{"formula": "HgZn4Se4Te", "sg": "#44", "xc": "DFT (PBEsol)", "elastic Debye temperature θD [K]": 225.0}
{"formula": "AgCd2GaSe4", "sg": "#121", "xc": "r2SCAN meta-GGA", "elastic Debye temperature θD [K]": 194.4}
{"formula": "Ca4AsS2Cl", "sg": "#139", "xc": "DFT (PBEsol)", "elastic Debye temperature θD [K]": 394.4}
{"formula": "Ti5Co", "sg": "#65", "xc": "DFT (PBEsol)", "elastic Debye temperature θD [K]": 389.9}